Calculated properties

r2SCAN+rVV10 predicts that NbCoB2 in Pnma has a calculated band gap of 0.00 eV.